Computed values

unsupported 6-cation-layer (100) slab cleaved from ferroelectric o-HfO2 (Pca21), polar axis: c, supercell: 1×2 (51 Å²), surfaces: bare, defects per supercell: 2 Gd_Hf + 1 V_O, dopant position: second cation layer by PBEsol on r2SCAN+rVV10 geometries (remark: the same calculation in r2SCAN+rVV10 missed its lab check; the doped film is only metastable with the dopants in the middle) => seg. energy w.r.t. mid-slab (favorable if negative) -0.201 eV per Gd